crystal; space group; theory; bulk modulus K [GPa]
WPt6In; P4/mmm; r²SCAN; 245
tetragonal Cu2La3B2N3; I4/mmm, tetragonal; r²SCAN; 137
tetragonal ordered Sr0.2Ca0.8Ag; P4/mmm, tetragonal; r²SCAN; 38
tetragonal TiBa4P4; P4_2/nmc, tetragonal; r2SCAN+rVV10; 44
tetragonal Sc2S; P4/nmm, tetragonal; r²SCAN; 79
monoclinic silver tetrafluoroaurate (AgAuF4); C2/c, monoclinic; r2SCAN+rVV10; 44
tetragonal Al5Ir4Co; P4/mmm, tetragonal; r²SCAN; 234
orthorhombic NbTa6Ti; Amm2, orthorhombic; r²SCAN; 178
rhombohedral AlCu2PdSc4; R-3m, rhombohedral; r²SCAN; 96
orthorhombic CdAs; Pbca, orthorhombic; r²SCAN; 59
orthorhombic IrNiYLa; Amm2, orthorhombic; r²SCAN; 83
tetragonal Zr2Ba3O6; I4/mmm, tetragonal; r²SCAN; 100
trigonal Al2SrC2; P-3m1, trigonal; r²SCAN; 122
orthorhombic Pb3O2I2; Pnma, orthorhombic; r2SCAN+rVV10; 25
CdSiSb2; I-42d; r2SCAN+rVV10; 54
orthorhombic Sn2Fe8B3; Pmmn, orthorhombic; r²SCAN; 152